[HSE06] RbCuMnS2 (No. 119): magnetic moment = 1.00 μB/atom
[r2SCAN] Sr2PtH6 (110) surface (No. 64), 10.3 Å thick: electron affinity = 1.76 eV
[HSE03] CaPdSi (No. 14), Pt-on-Pd substitution, 1 in every 8 substituted: density of states within about 0.4 eV of the Fermi level = 0.308 states/eV per atom
[r2SCAN] CdHgZn2Se4 (P1), Ga substituting for Zn (site 2 of 2), 1 in 8: calculated widest gap near the Fermi level = 0.541 eV, calculated gap between filled and empty levels = 0.000 eV